Computed values

According to r2SCAN+SOC, the (100) surface of CsCuS [Cmcm] (10.5 Å film) (remark: doubtful: it includes the strain energy of another functional's geometry) has a γ_surf of 0.27 J m-2.
At the HSE12 level, the (101) tetragonal CaRuP surface [No. 129] (10.4 Å film) (remark: doubtful: it includes the strain energy of another functional's geometry) shows a γ_surf of 1.08 J m-2.
At the HSE06 level, the (010) monoclinic Ti2W surface [No. 11] (8.9 Å film) (remark: doubtful: it includes the strain energy of another functional's geometry) shows a γ_surf of 2.26 J m-2.
According to optB86b-vdW, the (100) surface of TiRh2 [Pnma] (10.5 Å film) (remark: doubtful: it includes the strain energy of another functional's geometry) has a γ_surf of 2.80 J m-2.
At the HISS level, the (100) surface of NaMg2AlS4 [I-42m] (9.0 Å film) (remark: doubtful: it includes the strain energy of another functional's geometry) shows a γ_surf of 0.82 J m-2.
According to HSEsol, the (010) monoclinic Zr2Ti3Ge4 surface [No. 14] (10.3 Å film) (remark: doubtful: it includes the strain energy of another functional's geometry) has a γ_surf of 2.40 J m-2.
At the PBEsol level, the (100) monoclinic TaTi2Si3 surface [No. 10] (5.6 Å film) shows a γ_surf of 1.94 J m-2.
According to TM, the (110) half-Heusler HfRuSb surface (13.2 Å film) (remark: doubtful: it includes the strain energy of another functional's geometry) has a γ_surf of 1.76 J m-2.
At the r²SCAN level, the (001) orthorhombic Sr2Bi3 surface [No. 52] (6.6 Å film) shows a γ_surf of 0.67 J m-2.
At the PET-MAD-S 1.6 (machine-learned potential) level, the (010) surface of Mg6InGa5 [C2/m] (6.4 Å film) (remark: doubtful) shows a γ_surf of 0.71 J m-2.
At the r²SCAN level, the (010) surface of Hf2Ti3Ge4 [P21/c] (6.8 Å film) shows a γ_surf of 2.19 J m-2.
According to LDA, the (110) surface of MnNi2Al3 [P4/mmm] (4.0 Å film) (remark: doubtful: it includes the strain energy of another functional's geometry) has a γ_surf of 2.10 J m-2.
According to vdW-DF2, the (10-10) trigonal ordered ZrNi2In0.5Ga0.5 surface [No. 164] (3.6 Å film) (remark: doubtful: it includes the strain energy of another functional's geometry) has a γ_surf of 1.68 J m-2.
At the HSE06 level, the (010) monoclinic Sr5AgO6 surface [No. 12] (5.3 Å film) (remark: doubtful: it includes the strain energy of another functional's geometry) shows a γ_surf of 1.32 J m-2.
At the EAM (force field) level, the (100) monoclinic Ti2Mo3 surface [No. 12] (19.0 Å film) shows a γ_surf of 1.69 J m-2.
According to r²SCAN, the (001) tetragonal TiMnSb surface [No. 129] (12.1 Å film) has a γ_surf of 0.62 J m-2.
According to HSE06, the (110) monoclinic ZrTe2 surface [No. 12] (10.7 Å film) (remark: doubtful: it includes the strain energy of another functional's geometry) has a γ_surf of 0.59 J m-2.
According to r²SCAN, the (110) tetragonal Ti2VSn surface [No. 123] (4.7 Å film) (remark: doubtful: it includes the strain energy of another functional's geometry) has a γ_surf of 1.30 J m-2.
According to r²SCAN, the (10-10) surface of KRhSe2 [P-3m1] (9.9 Å film) has a γ_surf of 0.52 J m-2.
At the PBEsol level, the (111) cubic PuRh3 surface [No. 221] (9.1 Å film) shows a γ_surf of 2.11 J m-2.
According to HSE06, the (100) tetragonal CaInN surface [No. 129] (10.9 Å film) (remark: doubtful: it includes the strain energy of another functional's geometry) has a γ_surf of 0.89 J m-2.
According to vdW-DF, the (010) orthorhombic Ta2NbAsP2 surface [No. 38] (10.0 Å film) (remark: doubtful: it includes the strain energy of another functional's geometry) has a γ_surf of 2.43 J m-2.
At the AM05 level, the (010) surface of Ga4P3Sb [Cm] (7.9 Å film) (remark: doubtful: it includes the strain energy of another functional's geometry) shows a γ_surf of 0.64 J m-2.
According to HSE06, the (10-10) trigonal Ca2Pd4InSn surface [No. 164] (11.8 Å film) (remark: doubtful: it includes the strain energy of another functional's geometry) has a γ_surf of 1.11 J m-2.
At the vdW-DF3-opt2 level, the (10-10) hexagonal BaRh2Sn surface [No. 194] (11.8 Å film) (remark: doubtful: it includes the strain energy of another functional's geometry) shows a γ_surf of 1.38 J m-2.
At the r²SCAN level, the (100) tetragonal RhPtNi2 surface [No. 119] (7.3 Å film) shows a γ_surf of 2.35 J m-2.
At the optB86b-vdW level, the (10-10) rhombohedral BaCa6 surface [No. 148] (9.5 Å film) (remark: doubtful: it includes the strain energy of another functional's geometry) shows a γ_surf of 0.56 J m-2.
At the PBEsol level, the (11-20) trigonal Ti6NO2 surface [No. 162] (5.1 Å film) shows a γ_surf of 2.77 J m-2.
At the r²SCAN level, the (100) tetragonal SrAu4ZnIn surface [No. 119] (10.6 Å film) shows a γ_surf of 0.83 J m-2.
According to r2SCAN+rVV10, the (100) orthorhombic ordered AlP0.5As0.5 surface [No. 31] (9.8 Å film) (remark: doubtful: it includes the strain energy of another functional's geometry) has a γ_surf of 0.97 J m-2.
At the PET-OMat-S (machine-learned potential) level, the (100) surface of Pb4Se3Te [P21/m] (10.1 Å film) (remark: doubtful: the cells may differ in a second way, such as a distortion that only some of them made, so their differences needn't come from the stated change) shows a γ_surf of 0.25 J m-2.
According to r2SCAN+SOC, the (11-20) trigonal InAuCuBi surface [No. 156] (8.7 Å film) (remark: doubtful: it includes the strain energy of another functional's geometry) has a γ_surf of 0.68 J m-2.